Calculated properties

Sc4MgCu2Ag [R-3m] by r2SCAN -> resistivity times mean free path along worst axis 14.7 ×10⁻¹⁶ Ω m²
Sc$_3$CBi [No. 65] by r2SCAN -> resistivity times mean free path along worst axis 39.6 ×10⁻¹⁶ Ω m², spin polarisation of current -4 %